Simulation summary

Bi2TiTeO8 in P-1
functional: QSGW
calculated band gap: 4.45 eV